{"compound": "monoclinic Al3 N8 Y5", "space_group": "C2/m", "method": "r2SCAN", "average distance from the Y site to its 6 nearest neighbors [Å]": 2.397}
{"compound": "monoclinic N2 Sc1 Y1", "space_group": "C2/m", "method": "PBEsol", "average distance from the Y site to its 6 nearest neighbors [Å]": 2.364}
{"compound": "monoclinic N6 Sc5 Y1", "space_group": "C2/m", "method": "PBE", "average distance from the Y site to its 6 nearest neighbors [Å]": 2.356}
{"compound": "β-YDS", "method": "PBEsol", "average distance from the Y site to its 6 nearest neighbors [Å]": 2.258}
{"compound": "monoclinic Al1 N6 Sc2 Y3", "space_group": "P2/m", "method": "r2SCAN", "average distance from the Y site to its 6 nearest neighbors [Å]": 2.381}